{"formula": "SnSb2Te4", "sg": "R-3m", "case": "Ir substituting for Sb, 1 in 8", "xc": "LDA", "calculated gap between filled and empty levels [eV]": 0.168}
{"formula": "Y₂Ru₃Ge₅", "sg": "C2/c", "xc": "HSE06", "calculated gap between filled and empty levels [eV]": 0.000}
{"formula": "Ga₂PBi", "sg": "I4̄2d", "case": "neutral P-on-Bi antisite (P_Bi), 32-atom supercell", "xc": "r2SCAN", "calculated gap between filled and empty levels [eV]": 0.149}
{"formula": "Ga₆PAs₂Sb₃", "sg": "P3m1", "case": "neutral Sb-on-P antisite (Sb_P), 48-atom supercell", "xc": "r2SCAN", "calculated gap between filled and empty levels [eV]": 0.000}
{"formula": "InGa₄AlSb₆", "sg": "P2", "case": "neutral vacant Sb site (Va_Sb) (next to 4 Ga), 24-atom supercell", "xc": "TM", "calculated gap between filled and empty levels [eV]": 0.000}
{"formula": "Ta₃Nb₄N₇", "sg": "P3m1", "xc": "r2SCAN+rVV10", "calculated gap between filled and empty levels [eV]": 0.000}
{"formula": "Mg₂Hf₂Pt₃", "sg": "R3m", "xc": "rev-vdW-DF2", "calculated gap between filled and empty levels [eV]": 0.000}
{"formula": "Lu2Ge2O7", "sg": "C2/m", "case": "neutral Ge vacancy, 33-atom cell", "xc": "HSE06", "calculated gap between filled and empty levels [eV]": 2.880, "net spin moment of the cell [μB]": 4, "largest spin moment on one atom [μB]": 0.905}
{"formula": "In₆NP₅", "sg": "Pmm2", "case": "neutral vacant P site (Va_P) (site 3 of 3), 24-atom supercell", "xc": "r2SCAN+D3(BJ)", "calculated gap between filled and empty levels [eV]": 0.000}
{"formula": "B1 indium nitride", "case": "substitutional F impurity at the N site (F_N), F doping level: 6.25%", "xc": "TASK", "calculated gap between filled and empty levels [eV]": 0.000}
{"formula": "InGa₃PSb₃", "sg": "Amm2", "case": "substitutional S impurity at the Sb site (S_Sb) (next to 3 Ga and 1 In), 1/12 substitution", "xc": "r2SCAN", "calculated gap between filled and empty levels [eV]": 0.000}
{"formula": "Ga₇P₄As₂Sb", "sg": "Cm", "case": "neutral vacant P site (Va_P) (site 2 of 4), 42-atom supercell", "xc": "r2SCAN+rVV10", "calculated gap between filled and empty levels [eV]": 0.000}
{"formula": "Hg3S2Se", "sg": "Cc", "case": "In substituting for Hg (site 1 of 3), 1 in 18", "xc": "HSE06", "calculated gap between filled and empty levels [eV]": 0.000}
{"formula": "MgCd₃S₂Se₂", "sg": "Amm2", "case": "substitutional Sb impurity at the Se site (Sb_Se), 1/8 substitution", "xc": "HSE06", "calculated gap between filled and empty levels [eV]": 0.000}
{"formula": "BaHgSnS₄", "sg": "Ama2", "case": "substitutional Cs impurity at the Ba site (Cs_Ba), 1/4 substitution", "xc": "HSE06", "remark": "doubtful: a missing or small moment may come from starting with too little spin, or none", "calculated gap between filled and empty levels [eV]": 0.000}
{"formula": "FeTi2O5", "sg": "Cmcm", "xc": "PBEsol0", "calculated gap between filled and empty levels [eV]": 2.403, "largest spin moment on one atom [μB]": 3.529}
{"formula": "CaNi₄O₈", "sg": "R3̄m", "xc": "HSE06", "calculated gap between filled and empty levels [eV]": 1.485, "largest spin moment on one atom [μB]": 1.695}
{"formula": "InGaBAs₃", "sg": "P1", "case": "substitutional Cd impurity at the Ga site (Cd_Ga) (site 2 of 2), 1/4 substitution", "xc": "SG4", "calculated gap between filled and empty levels [eV]": 0.000}
{"formula": "monoclinic lanthanum tantalate", "case": "substitutional C impurity at the O site (C_O) (site 3 of 4), C doping level: 3.12%", "xc": "PBEsol", "calculated gap between filled and empty levels [eV]": 0.890}
{"formula": "B20 ruthenium monosilicide", "case": "substitutional Se impurity at the Ru site (Se_Ru), 1/16 substitution", "xc": "HSE06", "calculated gap between filled and empty levels [eV]": 0.000, "net spin moment of the cell [μB]": 2, "largest spin moment on one atom [μB]": 0.258}
{"formula": "In6GaP3As4", "sg": "R3m", "case": "Ge substituting for In (site 3 of 6), 5.56% Ge", "xc": "HSE06", "calculated gap between filled and empty levels [eV]": 0.000}
{"formula": "Ag2CuPTe4", "sg": "I-4", "case": "Au substituting for Ag (site 2 of 2), 1 in 8", "xc": "r2SCAN+D3(BJ)", "calculated gap between filled and empty levels [eV]": 0.000}
{"formula": "SrCuF₄", "sg": "I4/mcm", "case": "neutral vacant Sr site (Va_Sr), 24-atom supercell", "xc": "HSE06", "calculated gap between filled and empty levels [eV]": 0.718, "net spin moment of the cell [μB]": 2, "largest spin moment on one atom [μB]": 0.812}
{"formula": "InSiTe₃", "sg": "P3̄1m", "case": "substitutional Mo impurity at the Te site (Mo_Te), 1/18 substitution", "xc": "HSE06", "calculated gap between filled and empty levels [eV]": 0.120, "largest spin moment on one atom [μB]": 1.752}
{"formula": "delafossite YCuO2", "sg": "R-3m", "case": "Hf substituting for Cu, 1 in 7", "xc": "r2SCAN+rVV10", "calculated gap between filled and empty levels [eV]": 0.490}
{"formula": "PbMn2I6", "sg": "C2/m", "case": "neutral I vacancy (next to 1 Mn and 2 Pb), 36-atom cell", "xc": "RS-DDH", "calculated gap between filled and empty levels [eV]": 1.337, "net spin moment of the cell [μB]": 39, "largest spin moment on one atom [μB]": 4.692}
{"formula": "strontium pyroantimonate", "sg": "Imma", "case": "neutral vacant Sb site (Va_Sb) (site 1 of 2), 44-atom supercell", "xc": "r2SCAN", "calculated gap between filled and empty levels [eV]": 0.180}
{"formula": "Ga₂NP", "sg": "Cm", "xc": "BEEF-vdW", "calculated gap between filled and empty levels [eV]": 0.049}
{"formula": "GeSi₈C", "sg": "Cm", "case": "substitutional Sn impurity at the Ge site (Sn_Ge), 1/4 substitution", "xc": "r2SCAN+SOC", "calculated gap between filled and empty levels [eV]": 0.000}
{"formula": "Ba₂Ag₂AsSb", "sg": "P6̄m2", "case": "substitutional Ge impurity at the As site (Ge_As), 1/4 substitution", "xc": "r2SCAN+SOC", "calculated gap between filled and empty levels [eV]": 0.000}
{"formula": "alpha-tungsten(VI) oxide", "sg": "P4/ncc", "case": "substitutional Mg impurity at the W site (Mg_W), 1/8 substitution", "xc": "HSE06", "calculated gap between filled and empty levels [eV]": 0.000, "largest spin moment on one atom [μB]": 1.083}
{"formula": "2H-barium nickelate", "case": "substitutional Cu impurity at the Ni site (Cu_Ni), 1/6 substitution", "xc": "M06-SX", "calculated gap between filled and empty levels [eV]": 1.522, "net spin moment of the cell [μB]": 1, "largest spin moment on one atom [μB]": 0.424}